DFT results

The reaction Ni* + F* + Hhfac(g) → Ni(hfac)* + HF(g) at a top Ni atom (originally bonded to 5 F) on NiF2 (110) surface (1.20 nm² cell) was studied in RPBE//r2SCAN+rVV10 (remark: not checked against measurements), where its reaction energy of the ligand's uptake equals 0.70 eV.
Within HSE06-D3(BJ)//r2SCAN+rVV10, the reaction Al(acac)2* + F* + Hacac(g) → Al(acac)3* + HF(g) at a top Al atom (originally bonded to 2 O and 2 F) on a-Al2O3 with 7.2 F/nm² (1.11 nm² cell) (remark: not checked against measurements; a state may be metastable; crowded by its periodic images; one patch of a glass that a learned potential made; the surface is metastable, as it has a lower form) is found to have a reaction energy of the ligand's uptake of 0.51 eV.
Within r2SCAN+rVV10, the reaction Al* + F* + Sn(acac)2(g) → Al(acac)* + SnF(acac)(g) at a top Al atom (originally bonded to 5 F) on five-coordinate site of α-AlF3(01-12) (1.92 nm² cell) (remark: not checked against measurements) is found to have a reaction energy of the ligand's uptake of -1.46 eV.
Within r2SCAN+rVV10, the reaction Mg* + F* + SiCl4(g) → MgCl* + SiFCl3(g) at a top Mg atom (originally bonded to 5 F) on MgF2 (110) surface (1.58 nm² cell) (remark: not checked against measurements; a state may be metastable) is found to have a reaction energy of the ligand's uptake of 0.31 eV.
The reaction HfCl* + F* + SiCl4(g) → HfCl2* + SiFCl3(g) at a top Hf atom (originally bonded to 5 F and 1 O) on a-HfO2 with 6.7 F/nm² (1.19 nm² cell) was studied in r2SCAN+rVV10 (remark: not checked against measurements; a state may be metastable; one patch of a glass that a learned potential made; the surface is metastable, as it has a lower form), where its reaction energy of the ligand's uptake equals -0.29 eV.
The reaction ZnCl2* + NH3(g) → ZnCl2(NH3)* at a top Zn atom (originally bonded to 3 O) on bare (10-10) surface of wurtzite ZnO (1.34 nm² cell) was studied in ωB97M-V//r2SCAN+rVV10 (remark: not checked against measurements; a state may be metastable), where its reaction energy of the ligand's uptake equals -1.10 eV.
Within HSE06-D3(BJ)//r2SCAN+rVV10, the reaction Ni* + CO(g) → Ni(CO)* at a top Ni atom (originally bonded to 5 Cl) on NiCl2 (10-14) surface (1.44 nm² cell) (remark: not checked against measurements) is found to have a reaction energy of the ligand's uptake of -0.54 eV.
Within rev-vdW-DF2//r2SCAN+rVV10, the reaction Cu* + CO(g) → Cu(CO)* at a top Cu atom (originally bonded to 4 Cl) on CuCl2(001) (1.67 nm² cell) (remark: not checked against measurements; a lower magnetic state may exist; an electron also moves, which the equation doesn't show; its electronic state is in doubt) is found to have a reaction energy of the ligand's uptake of -0.02 eV.